rev-vdW-DF2 predicts that PtSi$_{2}$ (space group Cmce) has a mass density of 8.84 g/cm^3, a ΔE vs. competing phases of 27 meV per atom and a DOS(E$_{F}$) of 0.20 per eV per atom.